PBEsol predicts that Ti₂PtPdSi₂ (#31) has an incompressibility of 194 GPa.

PBEsol predicts that rock-salt BaTe (Fm-3m) has an incompressibility of 32 GPa. In the lab, it shows a bulk modulus of 29.4 GPa (high-pressure x-ray diffraction).

PET-OMat-S (machine-learned potential) predicts that SrVO₂ (#12) (remark: doubtful) has an incompressibility of 110 GPa.

PBEsol gives CsRbZn₂As₂ (#164) an incompressibility of 34 GPa.